We ran r2SCAN on an O atom (neighbours Ga at 1.83 Å (which has 4 O), In at 2.05 Å (5 O), In at 2.14 Å (6 O)) in amorphous In-Ga-Zn oxide (In:Ga:Zn = 3:2:1) (defect-free, quenched sample 1) (remark: not checked against measurements; a learned potential made the glass) and found that its initial-state contribution to the O 1s binding energy shift from the average over O atoms in the defect-free film is -0.06 eV.
When the Ge–Mo pair (neutral atoms, isolated) (energies in the center-of-mass system, collision at zero impact parameter, lowest state found) is calculated with scalar-relativistic Hartree-Fock (remark: not checked against measurements), the r_min at 1000 eV is 0.617 Å and the r_min at 3000 eV is 0.4421 Å.
We ran ωB97M-V//ωB97X-D3(BJ) on the gas-phase dissociative ionization e⁻ + Hf(MeCp)2 → Hf(MeCp) + MeCp⁺ + 2 e⁻ (remark: not checked against measurements; a ground state's spin is unsure) and found that its thermodynamic threshold energy at 0 K is 12.45 eV.
We ran r2SCAN on r2SCAN+rVV10 geometries on one CH4 molecule in a-Si:H supercell of composition H12Si108 (hydrogen atomic fraction 10%) (most stable site in a single supercell, center 2.53 Å from the nearest unperturbed host atom, shortest guest–host distance d(H–H) = 2.21 Å) (remark: not checked against measurements; a learned potential made the glass) and found that its energy of solution from the gas phase (negative if energetically favourable) is -0.02 eV.
We ran a collision-limit estimate on r2SCAN-D4//PBE0-D3(BJ) on the gas-phase reaction GeHI3 → GeI3 + H (remark: not checked against measurements) and found that its upper-bound log10 k(p→∞) at 200 °C, with k in s⁻¹ is -13.4, its upper-bound log10 k(p→∞) at 300 °C, with k in s⁻¹ is -8.1 and its upper-bound log10 k(p→∞) at 400 °C, with k in s⁻¹ is -4.4.
We ran r2SCAN on HSE06 geometries on Ga on the N site (Ga(N)) in wurtzite GaN (charge +2, spin 1, about C3v symmetry, nucleus: Ga with 4 Ga at 2.37 to 2.59 Å, part of the defect and with the most spin) and found that its nuclear quadrupole coupling constant (NQCC) of gallium-69 is 94.8 MHz and its Voronoi spin population of the atom is 0.724 electrons.
When gaseous PH2(OSiMe3) (name: (trimethylsiloxy)phosphine) is calculated with CCSD(T)//ωB97X-D3(BJ) (remark: not checked against measurements), the ionisation energy (vertical) is 9.49 eV and the adiabatic ionization energy is 8.39 eV.
When tetraisopropoxohafnium adsorbed on a full inhibitor layer of acetylacetone (enol) (bound by Hacac → C5H7O2* + ½ H2; 2.7 per nm²) on bare tungsten(110) (1.48 nm² of surface per supercell) is calculated with r2SCAN+rVV10 (remark: not checked against measurements), the E_ads of the molecule (negative = bound) is -0.92 eV.
We ran scalar-relativistic r2SCAN on the P–Cd pair (neutral atoms, isolated) (most stable electronic state found, plus sign indicates excess positive charge on the Cd side) and found that its μ at 0.25 Å separation is -1.46 D, its μ at 0.3 Å separation is -0.36 D, its μ at 0.35 Å separation is -1.43 D, its μ at 0.4 Å separation is -1.39 D, its μ at 0.45 Å separation is -1.30 D and its μ at 0.5 Å separation is -0.36 D.
We ran r2SCAN+rVV10 with HSE06 band edges on C on As's site in zinc-blende InAs in F-43m (in the growth that favours it most, with chemical potentials relative to the elements of 0 eV for C and -0.72 eV for As) (remark: not checked against measurements) and found that its defect formation energy at the valence band maximum (q = -1) is 2.93 eV and its formation energy ΔEf with the Fermi level at the center of the bandgap is 2.71 eV.
When an O atom (bonded to 1 In and 2 Ga; 3.50 Å from the defect) at interstitial H (charge -1; as H on metal; nearest metals Ga at 1.6 Å, Ga at 2.5 Å, In at 2.7 Å, Ga at 3.2 Å and Ga at 3.8 Å) in low-density non-crystalline InGaZnO4 (mass density 5.24 g/cm³) is calculated with HSE06 on r2SCAN geometries (remark: such values missed their lab check; a learned potential made the glass; usually not the lowest form at this charge), the NQCC C_Q for ¹⁷O is 5.35 MHz.
We ran HSE06 ΔSCF on r2SCAN geometries on F on O's site next to interstitial H in cubic Y2O3 in Ia-3 (charge 0, atom: Y with 1 H at 2.18 Å, 5 O at 2.22 to 2.36 Å and 1 F at 2.55 Å, 2.2 Å from the defect) (remark: such values missed their lab check, which had only other elements) and found that its Y 3d core-level shift relative to the same site in the perfect crystal is 0.01 eV and its Y 3d core-level shift with respect to the site-averaged pristine bulk value is -0.02 eV.
When the P-O pair (P(C)–O(i)) in 4H-SiC (lowest formation energy configuration for each q) is calculated with r2SCAN (remark: not checked against measurements), the P_min (q = -1, EF at VBM), lowest principal value of the elastic dipole tensor Pij (P > 0 for expansion) is 28.8 eV, the P2 (principal elastic dipole components ordered P1 ≤ P2 ≤ P3, positive = expansive), q = -1, EF = E_VBM is 30.2 eV and the highest principal component of the elastic dipole tensor, P_max (charge state -1, Fermi level at the valence band maximum, positive for expansion of the host) is 35.5 eV.
We ran PBEsol + Boltzmann transport on D022 Al3Ti (D0_22 structure) (remark: the same calculation in r2SCAN missed its lab check) and found that its phonon-limited electrical resistivity along a at 295 K is 9.51 μΩ cm, its ρph along the c axis at 295 K is 10.2 μΩ cm and its directionally averaged electron-phonon resistivity at 295 K is 9.74 μΩ cm.
When D023 Al3Zr (structure optimized with r2SCAN) is calculated with PBEsol, the ⟨vF⟩ is 7.28 ×10⁵ m/s.
When lanthanum-doped wurtzite AlN (8.33% of cation sites) (zero external stress, random alloy modelled by one Al44La4N48 SQS) is calculated with r2SCAN+rVV10, the mean in-plane Born effective charge of Al (plane normal to c) is 2.57 e, the mean c-axis Born effective charge of Al is 2.72 e, the mean in-plane Born effective charge of La (plane normal to c) is 3.83 e, the mean c-axis Born effective charge of La is 3.86 e, the mean in-plane Born effective charge of N (plane normal to c) is -2.68 e and the mean c-axis Born effective charge of N is -2.81 e.
When gaseous Zn(O2CH) (name: (formato)zinc) is calculated with B2GP-PLYP-D3(BJ)//ωB97X-D3(BJ) (remark: not checked against measurements), the ionisation energy (vertical) is 8.49 eV, the adiabatic ionization energy is 8.29 eV, the vertical first electron affinity is 1.43 eV, the adiabatic electron affinity (rearranged anion) is 1.94 eV and the vertical detachment energy (VDE) of the structurally rearranged anion is 2.62 eV.
When the dissociation step *CCH2CH2CCCHCHC → *CCH2CH2C + *CCHCHC on the (111) facet of Ir is calculated with rev-vdW-DF2 (remark: this method missed its lab check), the transition-state energy relative to the adsorbed reactant is 1.54 eV.
When gaseous CaBr⁺ (singlet, cation of: calcium monobromide) is calculated with ωB97X-D3(BJ), the distance between the calcium and bromine atoms is 2.456 Å.
We ran PBE0-D3(BJ)//ωB97X-D3(BJ) on the gas-phase reaction MoOCl4 + Si(OH)(OSiH3)3 → MoO(OSi(OSiH3)3)Cl3 + HCl (second reactant: a molecular model of a lone silanol; surface modeled: silica) (remark: not checked against measurements; the new group bends back onto the metal, which a surface may not allow) and found that its 298 K reaction enthalpy is -32.3 kJ/mol.
When interstitial O in wurtzite AlN in P63mc (neutral) is calculated with r2SCAN, the distance between O and its nearest N neighbour is 1.47 Å, the O–N stretching force constant for the nearest N atom is 22.2 eV/Å², the distance between O and its nearest Al neighbour is 1.73 Å, the O–Al stretching force constant for the nearest Al atom is 18.0 eV/Å², the distance between O and its 2nd closest neighboring Al atom is 1.82 Å and the O–Al stretching force constant for the 2nd nearest Al atom is 10.6 eV/Å².
When the reaction Si(OH)(OtBu)3 → C12H27O4Si* + H* (by O-H scission, opening one of the surface's Si-O bonds; Si(OH)(OtBu)3 = tris(tert-butoxy)(hydroxy)silane) on amorphous SiO2 with a methylated surface, used as a model of SiOCH, having 2.8 Si-CH3 and 1.4 OH per square nanometer (10 Pa gas pressure, 1.45 nm² cell) is calculated with transition-state theory on optB88-vdW//r2SCAN+rVV10 (remark: r2SCAN+rVV10 missed its lab check on sticking probabilities; a lower path may exist; one patch of a glass that a learned potential made; the slab may have a lower form; with estimated vibrations), the decadic logarithm of the rate coefficient in s⁻¹ for reaction out of the adsorbed state at 250 °C is -2.0.
We ran LDA on r2SCAN+rVV10 geometries on a free-standing (111) film of 5 cation layers cut from monoclinic (P21/c) ZrO2 (with 3 H2O taken up on each face per 49 Å² cell) (remark: the same calculation in r2SCAN+rVV10 missed its lab check) and found that its surface energy (mean of both faces, relative to the crystal and free H2O at 0 K) is -0.20 J/m2 and its reaction energy per H2O taken up by the bare film (negative if exothermic) is -1.763 eV.
When an In atom (with a share of the trapped electrons; neighbours O at 2.17, 2.20, 2.38 and 2.52 Å; nearest metal Zn at 2.80 Å; 1.74 Å from the defect) at an O vacancy (charge 0; the missing O was bonded to 1 In, 1 Ga and 2 Zn; nearest metals Zn at 1.7 Å, In at 1.7 Å, Ga at 2.0 Å, Zn at 2.4 Å and Zn at 3.5 Å) in a-In–Ga–Zn–O with cation ratio In:Ga:Zn = 2:1:3 is calculated with HSE06 ΔSCF on r2SCAN geometries (remark: not checked against measurements; a learned potential made the glass; it may ionize in a larger cell; includes a lasting rearrangement of the glass), the In 3d binding energy relative to the average for indium in the defect-free film is -0.61 eV.
When the (113) surface of NiSi2 (fluorite structure, unreconstructed, terrace ending in a whole Si-Ni-Si layer, vicinal to (111), lowest-energy edge termination in PBEsol at midway chemical potentials, whose least coordinated atom is Si with 5 neighbours, stoichiometric) is calculated with LDA on rescaled PBEsol geometries (remark: not checked against measurements), the workfunction is 5.13 eV.
We ran ωB97M-V//ωB97X-D3(BJ) on the gas-phase dissociative electron attachment e⁻ + WCl5(NCMe) → WCl5⁻ + MeCN (NCMe: acetonitrile) (remark: not checked against measurements; far from the other functionals) and found that its thermodynamic threshold energy at 0 K is -2.76 eV.
When the V_Ti–H complex in Ti2AlC in No. 194 (H coordinated by 3 Ti, one Al displaced from its lattice site onto the Ti sublattice) is calculated with r2SCAN, the net Bader charge of hydrogen is -0.64 e and the H Bader volume is 8.5 Å³.
We ran ωB97X-D3(BJ) on the vapor-phase conversion of GeCl4 and SiH2Cl2 into GeHCl3 and SiHCl3 by exchange of ligands and found that its reacting Ge-Cl bond length in reactant 1 is 2.11 Å, its Mayer bond order in reactant 1 of the Ge–Cl bond involved in the reaction is 1.12, its Hirshfeld charge of Ge in the first reactant is 0.42 e, its reacting Si-H bond distance in reactant 2 is 1.47 Å, its MBO of the reacting Si–H bond in reactant 2 is 0.94 and its Hirshfeld atomic charge q(Si) in the second reactant is 0.35 e.
When adsorbed CHNH2 on N/Ti-terminated TiN(100) is calculated with RPBE//rev-vdW-DF2 (remark: the same calculation in rev-vdW-DF2 missed its lab check), the formation energy relative to CH4(g), NH3(g) and H2(g) is 2.72 eV.
We ran r2SCAN+rVV10 on the reaction Sn* + F* + SiH4(g) → SnH* + SiH3F(g) at a top Sn atom (originally bonded to 6 F) on SnF4(001) (1.65 nm² cell) (remark: not checked against measurements; a state may be metastable) and found that its reaction energy of the ligand's uptake is -0.96 eV.
We ran HSE06 on r2SCAN geometries on an O atom (bonded to 4 In; 2.66 Å from the defect) at interstitial H (charge -1; as a hydroxyl; nearest metals In at 2.5 Å, In at 2.6 Å, In at 2.6 Å, In at 2.7 Å and In at 3.0 Å) in amorphous In-Zn oxide (In:Zn = 5:1) (remark: such values missed their lab check; a learned potential made the glass; it may ionize in a larger cell; metals trap two of the electrons, and in HSE06 such forms are almost never as stable as charge +1; includes a lasting rearrangement of the glass) and found that its NQCC C_Q for ¹⁷O is -2.62 MHz.
When e + AlF2 → F + AlF+ + 2e (dissociative ionization, gas phase) is calculated with PBE0-D3(BJ)//ωB97X-D3(BJ) (remark: not checked against measurements), the thermodynamic threshold energy at 0 K is 14.09 eV.